Computed values

## CoTa2V3 in R-3m, No. 166, Nb at the vanadium position, substituted fraction x = 1/12
DFT (LDA) results
DOS near E_F (about ±0.4 eV): 1.125 states/eV per atom

## FePdPtV in I-4m2, No. 119
DFT (PBEsol) results
remark: doubtful; without LO-TO splitting
top zone-centre optical mode: 214 cm^-1

## Ga2Ru2Sc in P4/mbm, No. 127
r2SCAN+SOC results
DOS near E_F (about ±0.4 eV): 0.377 states/eV per atom

## Ag3Y4Zn in P4/mmm, No. 123, (110) face, 10.1-Å-thick slab
hybrid DFT (HSE06) results
theoretical E_gap: 0.0 eV